Calculated properties

## Ge7Si9 (space group P3m1)
r²SCAN results
formation energy per atom: 0.0 eV per atom

## Cu2Zn3O5 (space group No. 160)
HSE06 results
V/N: 12 Å3/atom

## SrO3 (space group No. 41)
r²SCAN results
remark: without LO-TO splitting
highest Γ-point phonon frequency: 908 cm⁻¹

## KNaTiF6 (space group No. 149), (10-10) plane strained biaxially by +3%
r2SCAN+D3(BJ) results
average electronic part of the relative permittivity: 1.935
mean long-wavelength refractive index: 1.391

## MgS2 (space group No. 58)
HSE06 results
lowest zone-center optical phonon frequency (negative if imaginary): 91.49 cm⁻¹

## NbSnPtS6 (space group No. 156)
rVV10 results
V/N: 21 Å3/atom

## TaZrVN3 (space group No. 143)
PBEsol results
elastic constant C33: 578.2 GPa
elastic constant C44: 142.9 GPa
VRH Poisson's ratio: 0.263
polycrystalline longitudinal elastic wave velocity vl: 7.157 km/s
polycrystalline shear wave velocity: 4.059 km/s
Debye temperature (elastic): 605.4 K

## YInSe3 (space group Pnma)
DD-r2SCANH results
calculated band gap: 1.9 eV

## PbCd2SSe2 (space group P-3m1)
optB88-vdW results
formation energy per atom: -0.7 eV per atom

## Ba2NI (space group R-3m)
PET-OMAD-S (machine-learned potential) results
remark: without LO-TO splitting
highest Γ-point phonon frequency: 335 cm⁻¹

## YScNi2Al4 (space group No. 38)
PBEsol results
intrinsic resistivity at 300 K: 24 μΩ cm

## CaSb2SnO6 (space group No. 146), applied [1-100]–[0001] shear of +2.25%
HSE06 results
calculated smallest direct gap: 4.372 eV

## Ca2CuAuN (space group P4/mmm)
PBEsol results
ρ0λ along c: 9.435 10⁻¹⁶ Ω m²
VRH Poisson's ratio: 0.277
polycrystalline longitudinal elastic wave velocity vl: 4.509 km/s
polycrystalline shear wave velocity: 2.505 km/s
Debye temperature (elastic): 317.6 K

## Ga2AlAsP4 (space group No. 38)
r²SCAN results
density of electronic states g(E) within roughly 0.2 eV on either side of the Fermi level: 0.184 states/eV per atom

## RaAu2Cl6 (space group No. 71)
r²SCAN results
density of electronic states g(E) within roughly 0.2 eV on either side of the Fermi level: 0.131 states/eV per atom

## MgZrPdAg (space group No. 216)
PBEsol results
bulk modulus B: 119 GPa

## SrTiPt2Sn (space group No. 119)
WC results
calculated band gap: 0.0 eV

## TlPbGaCl6 (space group No. 143)
PET-MAD-S 1.6 (machine-learned potential) results
remark: without LO-TO splitting
highest Γ-point phonon frequency: 295 cm⁻¹

## CsKH2S2 (space group No. 6), (100) plane strained biaxially by -1%
evGW@r2SCAN results
calculated smallest direct gap: 6.407 eV

## MgLa2Y (space group No. 123)
r²SCAN results
remark: without LO-TO splitting
highest Γ-point phonon frequency: 188 cm⁻¹

## InGa3Al2N6 (space group C222)
PBEsol results
V/N: 12 Å3/atom

## Cd3Mg2SeTe4 (space group No. 160)
PBEsol results
calculated band gap: 0.8 eV

## Co5Si (space group P2/m)
v2-sregTM results
density of electronic states g(E) within roughly 0.4 eV on either side of the Fermi level: 1.057 states/eV per atom
spin polarization near the Fermi level: -62.29 %
maximum local spin moment: 1.587 μ_B

## Mg3Cd3S4Se2 (space group P4mm)
r²SCAN results
directionally averaged hole effective mass (harmonic mean): 0.605 mₑ